Computed values

Q: What does MACE-MPA-0 (machine-learned potential) give for a (11-20)-oriented surface of Bh CoPt (8.0-Å-thick slab)?
A: The surface energy γ is 2.02 J/m2.

Task: estimate the EAM (force field) result for a (001)-oriented surface of NiAl5 (#10) (6.5-Å-thick slab).
Answer: surface energy γ 1.02 J/m2

Q: What does DFT-PBEsol give for a (100)-oriented surface of D022 NbPd3 (7.9-Å-thick slab) (remark: doubtful: it includes the strain energy of another functional's geometry)?
A: The surface energy γ is 2.48 J/m2.

Q: What does DFT (LDA) give for a (100)-oriented surface of SnSiO4 (#31) (8.9-Å-thick slab)?
A: The surface energy γ is 1.73 J/m2.

Task: estimate the DFT-PBEsol result for the (100) surface of NaLiAsPN4 (I-4) (4.9 Å film).
Answer: surface energy γ 1.39 J/m2

Q: What does DFT (LDA) give for a (110)-oriented surface of β1-NiZn (7.7-Å-thick slab)?
A: The surface energy γ is 2.64 J/m2.

Q: What does DFT-PBE give for a (11-20)-oriented surface of MgZn3S2Se2 (#156) (6.0-Å-thick slab)?
A: The surface energy γ is 0.35 J/m2.

Task: estimate the MACE-MPA-0 (machine-learned potential) result for a (10-10)-oriented surface of ScInN2 (#166) (5.6-Å-thick slab).
Answer: surface energy γ 1.80 J/m2

Task: estimate the DFT-r2SCAN result for a (100)-oriented surface of CaCo2P2 (#139) (3.8-Å-thick slab) (remark: doubtful: it includes the strain energy of another functional's geometry).
Answer: surface energy γ 1.56 J/m2

Q: What does SevenNet-0 (machine-learned potential) give for a (001)-oriented surface of TaSb2 (#12) (14.3-Å-thick slab)?
A: The surface energy γ is 1.33 J/m2.

Q: What does SevenNet-l3i5 (machine-learned potential) give for the (100) surface of orthorhombic MgSiN2 (Pna21) (13.3 Å film)?
A: The surface energy γ is 1.90 J/m2.

Task: estimate the DFT-PBEsol result for a (001)-oriented surface of MgAl (#227) (10.6-Å-thick slab).
Answer: surface energy γ 0.89 J/m2

Q: What does PET-MAD-S 1.6 (machine-learned potential) give for the (110) surface of TiAu4 (I4/m) (4.5 Å film)?
A: The surface energy γ is 1.15 J/m2.

Task: estimate the DFT-PBE result for a (11-20)-oriented surface of InScZnO4 (#160) (5.1-Å-thick slab) (remark: doubtful: it includes the strain energy of another functional's geometry).
Answer: surface energy γ 1.17 J/m2

Task: estimate the DFT-PBE result for the (10-10) surface of Ti4Al2CN (P-3m1) (5.3 Å film).
Answer: surface energy γ 2.34 J/m2

Q: What does PET-OMAD-S (machine-learned potential) give for a (010)-oriented surface of YSc2AlN4 (#8) (4.7-Å-thick slab)?
A: The surface energy γ is 2.81 J/m2.